Calculated properties

Q: What does AM05 give for the (010) surface of Cd3O2S (Cc) (5.7 Å film) (remark: doubtful: it includes the strain energy of another functional's geometry)?
A: The surface energy is 0.5 J/m2.

Q: What does DFT-HSE06 give for the (100) surface of Zr4Zn2S (C2/m) (4.4 Å film) (remark: doubtful: it includes the strain energy of another functional's geometry)?
A: The surface energy is 1.8 J/m2.

Task: estimate the HISS result for a (001)-oriented ScBiO4 surface (P2/c) (8.0 Å film) (remark: doubtful: it includes the strain energy of another functional's geometry).
Answer: surface energy 1.4 J/m2

Q: What does r2SCAN+SOC give for the (100) surface of Nb6VPd (I4/mmm) (9.1 Å film) (remark: doubtful: it includes the strain energy of another functional's geometry)?
A: The surface energy is 2.2 J/m2.

Task: estimate the r2SCAN+SOC result for a (010)-oriented Sc2Ge2Se5 surface (Cm) (5.5 Å film) (remark: doubtful: it includes the strain energy of another functional's geometry).
Answer: surface energy 0.2 J/m2

Task: estimate the DFT (LDA) result for the (0001) surface of Mg3Au2Ag2 (R-3m) (20.1 Å film) (remark: doubtful: it includes the strain energy of another functional's geometry).
Answer: surface energy 1.4 J/m2

Q: What does DFT-PBEsol give for the (110) surface of NiPS (P21/c) (7.7 Å film)?
A: The surface energy is 1.0 J/m2.

Q: What does PET-OMAD-S+D3(BJ) (machine-learned potential) give for a (100)-oriented AlB2P2As surface (I-4m2) (3.4 Å film)?
A: The surface energy is 1.2 J/m2.

Task: estimate the DFT-r2SCAN result for the (10-10) surface of Y3PdZn3Si2 (P-62m) (17.6 Å film).
Answer: surface energy 1.5 J/m2

Q: What does r2SCAN+SOC give for a (100)-oriented Ta2Rh3 surface (Fdd2) (9.4 Å film) (remark: doubtful: it includes the strain energy of another functional's geometry)?
A: The surface energy is 2.5 J/m2.

Q: What does DFT-PBEsol give for the (100) surface of LiAg3Cl4 (I-42m) (5.8 Å film)?
A: The surface energy is 0.3 J/m2.

Task: estimate the PET-OMAD-S (machine-learned potential) result for a (100)-oriented SrAl2Te4 surface (I422) (8.2 Å film).
Answer: surface energy 0.2 J/m2

Task: estimate the SevenNet-l3i5 (machine-learned potential) result for a (11-20)-oriented CsAcS2 surface (R-3m) (6.6 Å film).
Answer: surface energy 0.5 J/m2

Q: What does BEEF-vdW give for a (010)-oriented Ru2CuAl3 surface (Cmmm) (18.7 Å film)?
A: The surface energy is 2.1 J/m2.

Task: estimate the DFT-HSE06 result for the (100) surface of Nb5Bi (Cmmm) (4.6 Å film) (remark: doubtful: it includes the strain energy of another functional's geometry).
Answer: surface energy 1.8 J/m2

Task: estimate the DFT-PBEsol result for a (110)-oriented Li2SiO3 surface (Cmc21) (9.3 Å film).
Answer: surface energy 1.0 J/m2